First-principles data

1. pseudomorphic V/Ta(100), 3 monolayers: r2SCAN+rVV10 work function 3.73 eV, shortest distance from the first layer to substrate Ta 2.76 Å, Bader charge per atom of the first layer 0.29 e, magnitude of the top layer's Hirshfeld spin moment per atom 2.21 μB, top layer's d-band centre relative to the Fermi level 0.97 eV
2. CHCCCH adsorbed on Ru(10-15): detailed balance with unit sticking on r2SCAN+rVV10//rev-vdW-DF2 (remark: the same calculation in rev-vdW-DF2 missed its lab check on binding energies) log10 of the desorption rate constant in s⁻¹ (200 °C) -39.3, log10 of the desorption rate constant in s⁻¹ (300 °C) -29.3, log10 of the desorption rate constant in s⁻¹ (400 °C) -22.2
3. HfO2, tetragonal, S.G. P42/nmc, 6.25% of cation sites occupied by Ce, clamped to the polar phase's (001) plane at -3% biaxial strain, in its own lowest orientation, one quasi-random Hf30Ce2O64 cell: HSE06 on r2SCAN+rVV10 geometries (remark: not checked against measurements) highest filled level relative to the polar Pca21 film's (aligned at the anions) -0.12 eV, lowest empty level relative to the polar Pca21 film's (aligned at the anions) -0.01 eV
4. isolated neutral Mn–Hg atom pair, lowest electronic state found, head-on collision, by centre-of-mass energy: scalar-relativistic MP2 (remark: not checked against measurements) distance of closest approach (at 1 eV) 2.332 Å, distance of closest approach (at 3 eV) 2.061 Å, distance of closest approach (at 10 eV) 1.745 Å, distance of closest approach (at 30 eV) 1.451 Å, distance of closest approach (at 100 eV) 1.131 Å, distance of closest approach (at 300 eV) 0.880 Å
5. gadolinium-doped wurtzite GaN (16.7% of cation sites), (0001) film at +1% biaxial strain, one quasi-random Ga40Gd8N48 cell: LDA (remark: not checked against measurements) lattice constant a 3.295 Å, lattice constant c 5.180 Å
6. amorphous Ga-Zn-O with Ga:Zn = 1:5, O atom (neighbours Zn at 1.98 Å (which has 3 O), Zn at 1.99 Å (4 O), Zn at 2.01 Å (4 O), Zn at 2.07 Å (4 O); 2.41 Å from the defect) at an O vacancy holding two H (charge +1; as two H on metals; the missing O was bonded to 2 Ga and 1 Zn; nearest metals Ga at 1.7 Å, Zn at 1.8 Å, Ga at 2.9 Å, Zn at 3.5 Å and Zn at 3.5 Å): LAK on r2SCAN geometries (remark: a learned potential made the glass; this form is never the stable one in HSE06) isotropic ¹⁷O hyperfine coupling -38.8 MHz, principal ¹⁷O hyperfine value (smallest in size) -16.7 MHz, principal ¹⁷O hyperfine value (middle in size) -17.1 MHz, principal ¹⁷O hyperfine value (largest in size) -82.7 MHz
7. surface reaction MoO2(NH2)Cl(ads) → MoO2(NH2)(ads) + Cl(ads) on the Mo/N-terminated (001) plane of β-Mo2N: RPBE//rev-vdW-DF2 (remark: the program warned about an electronic state; the top lies below the separated reactants or products) activation barrier from the adsorbed reactant 0.43 eV
8. silyl-transfer reaction SiH2Cl2 + SiHCl3 → SiH2ClSiCl3 + HCl in the gas phase: transition-state theory with Eckart tunneling on CCSD(T)//ωB97X-D3(BJ) (remark: not checked against measurements) log10 of the rate constant in cm³ molecule⁻¹ s⁻¹ (100 °C, high-pressure limit) -52.2, log10 of the rate constant in cm³ molecule⁻¹ s⁻¹ (200 °C, high-pressure limit) -44.3, log10 of the rate constant in cm³ molecule⁻¹ s⁻¹ (300 °C, high-pressure limit) -39.0, log10 of the rate constant in cm³ molecule⁻¹ s⁻¹ (400 °C, high-pressure limit) -35.3
9. Si(OEt)4 adsorbed on bare α-quartz SiO2(0001), closed by siloxane bridges, coverage 0.70 per nm², intact: r2SCAN+rVV10 net Bader charge on the adsorbate 0.02 e, vacuum level shift on adsorption -0.20 eV
10. gas-phase reaction Ru(dmae)3 → Ru(dmae)2 + dmae, dmae: 2-dimethylaminoethoxo: ωB97M-V//PBE0-D3(BJ) (remark: not checked against measurements; a ground state's spin is unsure) bond dissociation enthalpy at 298 K 272.0 kJ/mol, Gibbs energy of reaction at 298 K and 1 bar 198 kJ/mol, Gibbs energy of reaction at 500 K and 1 bar 149 kJ/mol, Gibbs energy of reaction at 700 K and 1 bar 100 kJ/mol
11. aqueous-phase ligand exchange between [Si(C2H4NO2)(OH)3] and C2H5NO2 yielding [Si(C2H4NO2)2(OH)2] + H2O, ligand, in any protonation state: glycinate: ωB97M-V/SMD//B3LYP-D4 with 12 explicit outer waters plus a DLPNO-CCSD(T) correction found without them (remark: not checked against measurements, and ωB97M-V/SMD's mean absolute error on binding constants is 1.8 log units) log10 of the equilibrium constant at 25 °C 0.9
12. crystalline InF3 (R-3c), etch reaction InF3(s) + PMe3(g) → InF3(PMe3)(g): HSE06-D3(BJ)//r2SCAN+rVV10 (remark: only r2SCAN+rVV10 has a lab check's verdict) overall reaction energy per atom removed 1.61 eV
13. CF3COOH adsorbed on bare θ-TaN(0001), ending in Ta, coverage 1.12 per nm², intact: vdW-DF2 (remark: the same calculation in r2SCAN+rVV10 missed its lab check; the surface is metastable, as it has a lower form; at best metastable, as a reacted form is lower in r2SCAN+rVV10) adsorption energy (negative if bound) -2.27 eV
14. zinc-blende InP (F-43m, No. 216), Si atom occupying a P lattice site, net spin 1 μB at charge 0 and 0 μB at charge -1: HISS (remark: such values missed their lab check) vertical emission energy if radiative (electron capture at charge 0) 1.14 eV, vertical photoionization energy (hole release from charge 0) 0.59 eV
15. the gas-phase dissociative electron attachment e⁻ + SnCp → Sn + Cp⁻: ωB97M-V//ωB97X-D3(BJ) (remark: not checked against measurements; an atom's spin-orbit lowering may be too small) thermochemical threshold energy at 0 K 0.54 eV
16. antipolar orthorhombic (Pbca) HfO2 with La on 12.5% of the cation sites, Ce on 6.25% of the cation sites and compensating vacancies on 3.12% of the O sites, stress-free, one quasi-random Hf26La4Ce2O62 cell: r2SCAN+rVV10 effective coordination number of La 6.8, mean bond length of La 2.419 Å, effective coordination number of Hf 6.6, mean bond length of Hf 2.130 Å, effective coordination number of Ce 6.4, mean bond length of Ce 2.272 Å
17. gas-phase oxidative addition of CH3CH2I to Ni(CO)3 to form Ni(C2H5)I(CO)3: PW6B95-D3(BJ)//ωB97X-D3(BJ) (remark: the same calculation in ωB97M-V missed its lab check on transition metals' reaction enthalpies; the path may end in a higher isomer of the product) reaction enthalpy at 298 K -4.8 kJ/mol
18. gaseous GaF3(OMe2), name: (dimethyl ether)trifluorogallium: binary-encounter-Bethe (BEB) theory on Hartree-Fock orbitals with an ωB97M-V threshold (remark: not checked against measurements) total electron-impact ionization cross section at 15 eV 0.166 Å², total electron-impact ionization cross section at 20 eV 1.60 Å², total electron-impact ionization cross section at 30 eV 5.21 Å², total electron-impact ionization cross section at 50 eV 9.22 Å², total electron-impact ionization cross section at 70 eV 10.8 Å², total electron-impact ionization cross section at 100 eV 11.5 Å²
19. amorphous TiO2 with 4.1×10¹⁴ OH/cm², reaction [C4H10O3P]H* + HfCl4 → [C4H10O3P]HfCl3* + HCl at a full inhibitor layer of butylphosphonic acid (bound by BuPO3H2 + OH* → PC4H10O3* + H2O; 3.4 per nm²), 1.46 nm² cell: optB88-vdW//r2SCAN+rVV10 (remark: not checked against measurements; an unconfirmed saddle; one patch of a glass that a learned potential made) transition-state energy (relative to the separated reactants) -0.75 eV, activation barrier (from the adsorbed state) 0.82 eV
20. Si(100)-(2×1), with one Cl on each dimer atom, reaction Cl* + MoO2Cl2 → MoO2Cl3* (bound by one of its O in the place of that Cl), 1.18 nm² cell: optB88-vdW//r2SCAN+rVV10 (remark: r2SCAN+rVV10 missed its lab check on barriers) activation barrier (from the adsorbed state) 0.49 eV, transition-state energy (relative to the separated reactants) 0.10 eV
21. reaction HI* + O* → OH* + I* on Al-terminated γ-TiAl(110): harmonic transition-state theory on rev-vdW-DF2 (remark: this method missed its lab check on barriers; a lower minimum than the products' lies just after the saddle) log10 of the backward rate constant in s⁻¹ (300 °C, per site at unit coverages) 9.5
22. tetragonal (P42/nmc) phase of Hf0.5Zr0.5O2 doped with Y on 6.25% of cation sites, with 1.56% of the O sites vacant for charge compensation, clamped to the polar phase's (001) plane at -1% biaxial strain, in its own lowest orientation, one quasi-random Hf15Zr15Y2O63 cell: HSE06 on r2SCAN+rVV10 geometries (remark: not checked against measurements) highest filled level relative to the polar Pca21 film's (aligned at the anions) -0.08 eV, lowest empty level relative to the polar Pca21 film's (aligned at the anions) 0.79 eV
23. clean Ta(110), ordered monolayer of the phosphonic acid C10H6F17O3P (R-PO(OH)2 → RPO3H* + ½ H2, R = 1H,1H,2H,2H-perfluorodecyl): rev-vdW-DF2 (remark: this kind of calculation missed its lab check) packing density with the lowest energy per molecule (out of 2.61, 3.26 and 3.72) 2.61 molecules/nm²
24. elementary step Si(CH3)2(OC(CH3)(CHC(CH3)(O)))* → Si(CH3)2* + acac* over Mo(110), acac: acetylacetonate: RPBE//rev-vdW-DF2 activation barrier from the adsorbed reactant 0.07 eV